{"formula": "Zr3Ir2AuAl3", "sg": "P-62m", "case": "(10-10) surface plane, 12.6 Å film", "xc": "HSE06 hybrid DFT", "work function Φ [eV]": 4.0}
{"formula": "Ti4SiC2S", "sg": "P-6m2", "case": "(11-20) surface plane, 4.6 Å film", "xc": "DFT (PBEsol)", "work function Φ [eV]": 3.7}
{"formula": "Ba4CaZn", "case": "(101)-oriented film, about 8 Å thick (on the ordered crystal's own axes), with Sr for the outermost Ba", "xc": "HSE06 hybrid DFT", "remark": "doubtful: this k-mesh is coarse for a metal", "work function Φ [eV]": 2.4}
{"formula": "IrPdSi2", "sg": "Pmc21", "case": "(010) surface plane, 12.1 Å film", "xc": "BEEF-vdW", "remark": "doubtful", "work function Φ [eV]": 4.6}
{"formula": "CaMgAuAl", "sg": "C2/m", "case": "(001) surface plane, 7.6 Å film", "xc": "r2SCAN meta-GGA", "work function Φ [eV]": 3.3}
{"formula": "Y2Cu2Ga", "sg": "Immm", "case": "(100) surface plane, 6.2 Å film", "xc": "r2SCAN meta-GGA", "work function Φ [eV]": 3.5}
{"formula": "Ca3YZr2N6", "sg": "C2/m", "case": "(010) surface plane, 15.1 Å film", "xc": "HISS", "work function Φ [eV]": 4.1}
{"formula": "CaPd2GaGe", "sg": "P4/nmm", "case": "(100) surface plane, 8.3 Å film", "xc": "DFT (PBEsol)", "work function Φ [eV]": 3.9}
{"formula": "RuCo4Ni2", "sg": "I4mm", "case": "(100) surface plane, 3.8 Å film", "xc": "r2SCAN meta-GGA", "remark": "doubtful", "work function Φ [eV]": 4.2}
{"formula": "Mo2AlC", "sg": "R3m", "case": "(11-20) surface plane, 9.0 Å film", "xc": "DFT (PBEsol)", "work function Φ [eV]": 4.1}
{"formula": "HfFe4Ge6", "sg": "I-42m", "case": "(100) surface, 9.1 Å film", "xc": "r2SCAN meta-GGA", "remark": "doubtful", "work function Φ [eV]": 4.3}
{"formula": "LaPtGe3", "sg": "P2/m", "case": "(100) surface plane, 17.0 Å film", "xc": "rev-vdW-DF2", "work function Φ [eV]": 3.9}
{"formula": "Au3In4Bi3", "sg": "P3m1", "case": "(11-20) surface plane, 4.4 Å film", "xc": "r2SCAN meta-GGA", "work function Φ [eV]": 4.1}
{"formula": "TaNbSn", "sg": "I4mm", "case": "(100) surface plane, 5.3 Å film", "xc": "DFT (PBEsol)", "work function Φ [eV]": 4.0}
{"formula": "La2Pd6Zn", "sg": "P-3m1", "case": "(0001) surface plane, 11.7 Å film", "xc": "DFT (PBEsol)", "work function Φ [eV]": 4.6}
{"formula": "ScAuSn", "sg": "P63mc", "case": "(10-10) surface plane, 15.7 Å film", "xc": "HSEsol", "work function Φ [eV]": 4.7}